DFT results

## gaseous Zr(OtBu)4, name: tetrakis(tert-butoxo)zirconium
B2GP-PLYP-D3(BJ)//ωB97X-D3(BJ) results
remark: not checked against measurements; the ion is at best metastable
EA (adiabatic): -0.56 eV
vertical electron detachment energy of the anion: 1.16 eV

## gaseous MoMe(CO)2, name: dicarbonyl(methyl)molybdenum
r2SCAN-D4//ωB97X-D3(BJ) results
remark: not checked against measurements; a ground state's spin is unsure
EA (adiabatic): 1.55 eV
vertical electron detachment energy of the anion: 2.52 eV